Calculated properties

At the r2SCAN level, Ag3AlSn (P21/m) shows an imaginary dielectric function ε$_{2}$ (interband only) at 0.5 eV of 110, an imaginary dielectric function ε$_{2}$ (interband only) at 0.75 eV of 73, an imaginary dielectric function ε$_{2}$ (interband only) at 1 eV of 43, an imaginary dielectric function ε$_{2}$ (interband only) at 1.25 eV of 34, an imaginary dielectric function ε$_{2}$ (interband only) at 1.5 eV of 27 and an imaginary dielectric function ε$_{2}$ (interband only) at 2 eV of 20.
At the r2SCAN level, Zr2Pd3Au (P4mm) shows an imaginary dielectric function ε$_{2}$ (interband only) at 0.5 eV of 44, an imaginary dielectric function ε$_{2}$ (interband only) at 0.75 eV of 21, an imaginary dielectric function ε$_{2}$ (interband only) at 1 eV of 19, an imaginary dielectric function ε$_{2}$ (interband only) at 1.25 eV of 14, an imaginary dielectric function ε$_{2}$ (interband only) at 1.5 eV of 11 and an imaginary dielectric function ε$_{2}$ (interband only) at 2 eV of 8.2.
At the r2SCAN level, Pd$_{5}$Au$_{2}$Te (I4/mmm) shows an imaginary dielectric function ε$_{2}$ (interband only) at 0.5 eV of 45, an imaginary dielectric function ε$_{2}$ (interband only) at 0.75 eV of 29, an imaginary dielectric function ε$_{2}$ (interband only) at 1 eV of 33, an imaginary dielectric function ε$_{2}$ (interband only) at 1.25 eV of 35, an imaginary dielectric function ε$_{2}$ (interband only) at 1.5 eV of 34 and an imaginary dielectric function ε$_{2}$ (interband only) at 2 eV of 22.
At the r2SCAN level, Hf5ZrRu4 (P4/mmm) shows an imaginary dielectric function ε$_{2}$ (interband only) at 3 eV of 16 and an imaginary dielectric function ε$_{2}$ (interband only) at 5 eV of 13.
According to r²SCAN+rVV10, SrCuSn2Se4 (Cmcm) has an imaginary dielectric function ε$_{2}$ (interband only) at 0.5 eV of 10, an imaginary dielectric function ε$_{2}$ (interband only) at 0.75 eV of 6.9, an imaginary dielectric function ε$_{2}$ (interband only) at 1 eV of 5.6, an imaginary dielectric function ε$_{2}$ (interband only) at 1.25 eV of 4.0, an imaginary dielectric function ε$_{2}$ (interband only) at 1.5 eV of 4.1 and an imaginary dielectric function ε$_{2}$ (interband only) at 2 eV of 3.5.
At the r2SCAN level, LaCuAs2 (I4/mmm) shows an imaginary dielectric function ε$_{2}$ (interband only) at 3 eV of 16 and an imaginary dielectric function ε$_{2}$ (interband only) at 5 eV of 8.9.
According to r2SCAN, ZnIn$_{2}$Ga (R3m) has an imaginary dielectric function ε$_{2}$ (interband only) at 3 eV of 7.8 and an imaginary dielectric function ε$_{2}$ (interband only) at 5 eV of 1.7.
According to r2SCAN, MnNi$_{9}$Zn$_{2}$ (P4/mmm) has an imaginary dielectric function ε$_{2}$ (interband only) at 0.5 eV of 49, an imaginary dielectric function ε$_{2}$ (interband only) at 0.75 eV of 55, an imaginary dielectric function ε$_{2}$ (interband only) at 1 eV of 47, an imaginary dielectric function ε$_{2}$ (interband only) at 1.25 eV of 31, an imaginary dielectric function ε$_{2}$ (interband only) at 1.5 eV of 25 and an imaginary dielectric function ε$_{2}$ (interband only) at 2 eV of 20.